tetragonal CaCs2Cl2I2 (I4/mmm, no. 139) was studied in DFT-PBEsol, where its shear modulus (Hill average) equals 7.12 GPa, its Young's modulus (Hill average) equals 18.61 GPa, its elastic constant C11 equals 38.45 GPa, its elastic constant C12 equals 12.17 GPa and its elastic constant C13 equals 5.14 GPa.
Ba5Sr4Mg (P4/mmm) was studied in SevenNet-l3i5 (machine-learned potential), where its shear modulus (Hill average) equals 5.57 GPa, its Young's modulus (Hill average) equals 14.45 GPa, its elastic constant C11 equals 18.42 GPa, its elastic constant C12 equals 4.82 GPa, its elastic constant C13 equals 11.39 GPa and its elastic constant C33 equals 17.29 GPa.
Within MACE-MPA-0 (machine-learned potential), orthorhombic Ni5Ge (Cmme, no. 67) is found to have a shear modulus (Hill average) of 65.00 GPa, a Young's modulus (Hill average) of 175.4 GPa, a Poisson's ratio (Hill average) of 0.349, a longitudinal speed of sound in a polycrystal of 5.575 km/s, a transverse speed of sound in a polycrystal of 2.685 km/s and an elastic Debye temperature of 401.2 K.
Within DFT-PBEsol, triclinic CaAsP2 (P-1, no. 2) is found to have a shear modulus (Hill average) of 27.96 GPa, a Young's modulus (Hill average) of 71.46 GPa, a Poisson's ratio (Hill average) of 0.278, a longitudinal speed of sound in a polycrystal of 5.014 km/s, a transverse speed of sound in a polycrystal of 2.781 km/s and an elastic Debye temperature of 338.0 K.
tetragonal Sb2H8IBr (P4mm, no. 99) was studied in PET-OMAD-S+D3(BJ) (machine-learned potential), where its shear modulus (Hill average) equals 7.47 GPa, its Young's modulus (Hill average) equals 20.25 GPa, its highest zone-centre vibration of the computed cell equals 1812 cm⁻¹, its energy of mixing from SbH4Br and SbH4I in the P4/nmm structure equals 4.097 meV/atom and its Poisson's ratio (Hill average) equals 0.357.
tetragonal Al2Pt5Ni (I4/mmm, no. 139) was studied in PET-OMat-S (machine-learned potential), where its shear modulus (Hill average) equals 82.50 GPa, its Young's modulus (Hill average) equals 218.5 GPa, its highest zone-centre vibration of the computed cell equals 240.2 cm⁻¹, its Poisson's ratio (Hill average) equals 0.324, its longitudinal speed of sound in a polycrystal equals 4.513 km/s and its transverse speed of sound in a polycrystal equals 2.302 km/s.
Within SevenNet-l3i5 (machine-learned potential), monoclinic Sn2Ge2Si3C (Pm, no. 6) is found to have a shear modulus (Hill average) of 24.44 GPa, a Young's modulus (Hill average) of 65.40 GPa, a highest zone-centre vibration of the computed cell of 732.4 cm⁻¹, an energy of mixing from Ge4Si3C and Sn4Si3C in the R3m structure of 32.40 meV/atom, a Poisson's ratio (Hill average) of 0.338 and a longitudinal speed of sound in a polycrystal of 4.699 km/s.
BaGeAsP (I212121) was studied in SOGGA11, where its shear modulus (Hill average) equals 19.67 GPa, its Young's modulus (Hill average) equals 50.82 GPa, its highest zone-centre vibration of the computed cell equals 356.6 cm⁻¹, its Poisson's ratio (Hill average) equals 0.292, its longitudinal speed of sound in a polycrystal equals 3.708 km/s and its transverse speed of sound in a polycrystal equals 2.010 km/s.
Within DFT-HSE06, rhombohedral Cd3BeTe3Se (R3m, no. 160) is found to have a shear modulus (Hill average) of 19.44 GPa, a Young's modulus (Hill average) of 51.21 GPa, an energy of mixing from BeCd3Se4 and BeCd3Te4 in the P-43m structure of 12.70 meV/atom, a Poisson's ratio (Hill average) of 0.317, a longitudinal speed of sound in a polycrystal of 3.604 km/s and a transverse speed of sound in a polycrystal of 1.865 km/s.
Within PET-OMAD-S (machine-learned potential), monoclinic BiY3Te2 (C2/m, no. 12) is found to have a shear modulus (Hill average) of 26.68 GPa, a Young's modulus (Hill average) of 69.90 GPa, a Poisson's ratio (Hill average) of 0.310, a longitudinal speed of sound in a polycrystal of 3.705 km/s, a transverse speed of sound in a polycrystal of 1.944 km/s and an elastic Debye temperature of 211.5 K.
Within MACE-MPA-0 (machine-learned potential), orthorhombic W3Ta (Immm, no. 71) is found to have a shear modulus (Hill average) of 132.2 GPa, a Young's modulus (Hill average) of 351.7 GPa, a Poisson's ratio (Hill average) of 0.330, a longitudinal speed of sound in a polycrystal of 5.321 km/s, a transverse speed of sound in a polycrystal of 2.679 km/s and an elastic Debye temperature of 351.2 K.
orthorhombic Mo9Ti2Hf (Immm, no. 71) was studied in PET-MAD-S 1.6 (machine-learned potential), where its shear modulus (Hill average) equals 82.09 GPa, its Young's modulus (Hill average) equals 213.7 GPa, its highest zone-centre vibration of the computed cell equals 273.4 cm⁻¹, its energy of mixing from TiMo3 and HfMo3 in the Immm structure equals 4.207 meV/atom, its Poisson's ratio (Hill average) equals 0.302 and its longitudinal speed of sound in a polycrystal equals 5.450 km/s.
Within PET-MAD-S 1.6 (machine-learned potential), tetragonal Pd4Pt5Rh (P4/mmm, no. 123) is found to have a shear modulus (Hill average) of 49.81 GPa, a Young's modulus (Hill average) of 138.0 GPa, an elastic constant C11 of 283.6 GPa, an elastic constant C12 of 146.4 GPa, an elastic constant C13 of 175.1 GPa and an elastic constant C33 of 241.2 GPa.
Within PET-MAD-S 1.6 (machine-learned potential), rhombohedral Al3In2P4Sb (R3m, no. 160) is found to have a shear modulus (Hill average) of 34.12 GPa, a Young's modulus (Hill average) of 87.34 GPa, an elastic constant C11 of 115.3 GPa, an elastic constant C12 of 43.87 GPa, an elastic constant C13 of 35.83 GPa and an elastic constant C33 of 134.2 GPa.
Within SevenNet-l3i5 (machine-learned potential), trigonal BiBaLiCl6 (P312, no. 149) is found to have a shear modulus (Hill average) of 6.48 GPa, a Young's modulus (Hill average) of 17.66 GPa, an elastic constant C11 of 31.19 GPa, an elastic constant C12 of 18.87 GPa, an elastic constant C13 of 16.10 GPa and an elastic constant C33 of 27.73 GPa.
Within PET-OMAD-S (machine-learned potential), orthorhombic Au3SrBa (Amm2, no. 38) is found to have a shear modulus (Hill average) of 15.52 GPa, a Young's modulus (Hill average) of 41.57 GPa, a highest zone-centre vibration of the computed cell of 134.3 cm⁻¹, an energy of mixing from Ba2Au3 and Sr2Au3 in the Cmcm structure of 7.808 meV/atom, a Poisson's ratio (Hill average) of 0.339 and a longitudinal speed of sound in a polycrystal of 2.565 km/s.
CaPdNiAl5 (Imm2) was studied in SevenNet-0 (machine-learned potential), where its shear modulus (Hill average) equals 25.64 GPa, its Young's modulus (Hill average) equals 69.82 GPa, its Poisson's ratio (Hill average) equals 0.362, its longitudinal speed of sound in a polycrystal equals 5.451 km/s, its transverse speed of sound in a polycrystal equals 2.538 km/s and its elastic Debye temperature equals 326.3 K.
Within PET-MAD-S 1.6 (machine-learned potential), orthorhombic Mo6Ta5Hf (Immm, no. 71) is found to have a shear modulus (Hill average) of 68.30 GPa, a Young's modulus (Hill average) of 181.7 GPa, a Poisson's ratio (Hill average) of 0.330, a longitudinal speed of sound in a polycrystal of 4.468 km/s, a transverse speed of sound in a polycrystal of 2.251 km/s and an elastic Debye temperature of 292.1 K.
Within PET-OMAD-S (machine-learned potential), orthorhombic CuTiB (Cmcm, no. 63) is found to have a shear modulus (Hill average) of 124.1 GPa, a Young's modulus (Hill average) of 300.7 GPa, a Poisson's ratio (Hill average) of 0.211, a longitudinal speed of sound in a polycrystal of 7.301 km/s, a transverse speed of sound in a polycrystal of 4.418 km/s and an elastic Debye temperature of 661.0 K.
Within MACE-MPA-0 (machine-learned potential), orthorhombic SnIn3Ag2Cu2Ni4 (Imm2, no. 44) is found to have a shear modulus (Hill average) of 30.76 GPa, a Young's modulus (Hill average) of 82.02 GPa, a highest zone-centre vibration of the computed cell of 232.1 cm⁻¹, an energy of mixing from Ni2CuAgIn2 and Ni2CuAgSn2 in the Amm2 structure of -7.065 meV/atom, a Poisson's ratio (Hill average) of 0.333 and a longitudinal speed of sound in a polycrystal of 3.910 km/s.
tetragonal Ga3NiSr (I4mm, no. 107) was studied in PET-OMat-S (machine-learned potential), where its shear modulus (Hill average) equals 27.33 GPa, its Young's modulus (Hill average) equals 71.39 GPa, its elastic constant C11 equals 100.2 GPa, its elastic constant C12 equals 27.73 GPa, its elastic constant C13 equals 51.36 GPa and its elastic constant C33 equals 93.75 GPa.
AlInN2 (Cmmm) was studied in DFT-r2SCAN, where its shear modulus (Hill average) equals 70.00 GPa, its Young's modulus (Hill average) equals 183.6 GPa, its energy of mixing from AlN and InN in the P42/mnm structure equals 46.72 meV/atom, its Poisson's ratio (Hill average) equals 0.311, its Vickers hardness (empirical estimate) equals 10.57 GPa and its longitudinal speed of sound in a polycrystal equals 6.962 km/s.
Within DFT-PBEsol, monoclinic Al4GaNAs4 (Cm, no. 8) is found to have a shear modulus (Hill average) of 44.78 GPa, a Young's modulus (Hill average) of 113.8 GPa and a Poisson's ratio (Hill average) of 0.271.
monoclinic Hg6CdZnS4Te2Se2 (Cm, no. 8) was studied in Stillinger-Weber (force field), where its shear modulus (Hill average) equals 21.74 GPa, its Young's modulus (Hill average) equals 58.02 GPa, its highest zone-centre vibration of the computed cell equals 391.0 cm⁻¹, its energy of mixing from CdHg3S2TeSe and ZnHg3S2TeSe in the Imm2 structure equals 1.079 meV/atom, its Poisson's ratio (Hill average) equals 0.334 and its longitudinal speed of sound in a polycrystal equals 3.443 km/s.
Within PET-OMat-S (machine-learned potential), orthorhombic Al3Cu2CoZrSc2 (Amm2, no. 38) is found to have a shear modulus (Hill average) of 36.89 GPa, a Young's modulus (Hill average) of 98.91 GPa, a Poisson's ratio (Hill average) of 0.341, a longitudinal speed of sound in a polycrystal of 5.514 km/s, a transverse speed of sound in a polycrystal of 2.711 km/s and an elastic Debye temperature of 356.2 K.
Within DFT-PBEsol, tetragonal CdAg2SiTe4 (I-42m, no. 121) is found to have a shear modulus (Hill average) of 15.22 GPa, a Young's modulus (Hill average) of 41.25 GPa, an elastic constant C11 of 60.35 GPa, an elastic constant C12 of 40.71 GPa and an elastic constant C13 of 41.15 GPa.
monoclinic Hg3S2Se (Cc, no. 9) was studied in Stillinger-Weber (force field), where its shear modulus (Hill average) equals 22.23 GPa, its Young's modulus (Hill average) equals 59.61 GPa, its Poisson's ratio (Hill average) equals 0.341, its longitudinal speed of sound in a polycrystal equals 3.411 km/s, its transverse speed of sound in a polycrystal equals 1.677 km/s and its elastic Debye temperature equals 189.1 K.
rhombohedral GaAlZr12O2 (R-3, no. 148) was studied in SevenNet-0 (machine-learned potential), where its shear modulus (Hill average) equals 14.10 GPa, its Young's modulus (Hill average) equals 40.56 GPa, its elastic constant C11 equals 140.9 GPa, its elastic constant C12 equals 93.81 GPa, its elastic constant C13 equals 87.82 GPa and its elastic constant C33 equals 171.2 GPa.
cubic MoNb (Pm-3m, no. 221) was studied in PET-OMAD-S (machine-learned potential), where its shear modulus (Hill average) equals 56.79 GPa, its Young's modulus (Hill average) equals 155.7 GPa, its elastic constant C11 equals 320.2 GPa, its elastic constant C12 equals 141.9 GPa, its elastic constant C44 equals 41.66 GPa and its Poisson's ratio (Hill average) equals 0.371.
trigonal Ga4In2PSb5 (P3m1, no. 156) was studied in SG4, where its shear modulus (Hill average) equals 23.83 GPa, its Young's modulus (Hill average) equals 61.64 GPa, its elastic constant C11 equals 79.96 GPa, its elastic constant C12 equals 35.96 GPa and its elastic constant C13 equals 27.56 GPa.
Within SevenNet-l3i5 (machine-learned potential), tetragonal Rb2AsOF5 (I4mm, no. 107) is found to have a shear modulus (Hill average) of 6.43 GPa, a Young's modulus (Hill average) of 16.72 GPa, an elastic constant C11 of 22.96 GPa, an elastic constant C12 of 10.17 GPa, an elastic constant C13 of 9.70 GPa and an elastic constant C33 of 20.87 GPa.
Within MACE-MPA-0+D3(BJ) (machine-learned potential), monoclinic IrRb4O4 (C2/m, no. 12) is found to have a shear modulus (Hill average) of 15.71 GPa, a Young's modulus (Hill average) of 40.47 GPa, a Poisson's ratio (Hill average) of 0.288, a longitudinal speed of sound in a polycrystal of 3.201 km/s, a transverse speed of sound in a polycrystal of 1.747 km/s and an elastic Debye temperature of 208.8 K.